We ran GGA-PBEsol on orthorhombic MoAl2 [#63] and found that its mean atomic volume is 14.9 Å^3/atom.
We ran PET-OMat-S (machine-learned potential) on monoclinic Nb4Ru5Co [#12] and found that its bulk modulus K is 234 GPa.